First-principles data

ZnIBr in P3m1 by hybrid DFT (HSE06) => computed minimum direct band gap 0.90 eV
In4As2Se3 in Imm2 by DFT (r2SCAN) => magnetic moment per atom 0.00 Bohr magnetons per atom
ordered Cs0.5Na0.5As in C2221 by r2SCAN+rVV10 => ρ_calc 3.91 g cm⁻³, E_compound − E_competing phases 2 meV/atom, E_coh per atom 2.58 eV atom⁻¹
Na2InGaS4 in I-4 by r2SCAN+rVV10 => E_f -1.09 eV atom⁻¹
Mg2RhPd in Fm-3m by DFT-PBEsol => computed Eg 0.00 eV
Mo3Si2 in P4/mbm by DFT (r2SCAN) => computed Eg 0.00 eV
MgGeI4 in P21/m by hybrid DFT (HSE06) => computed Eg 3.14 eV
Zr2CO in R-3m by DFT (r2SCAN) => electron-phonon resistivity at 300 K 17.0 micro-ohm cm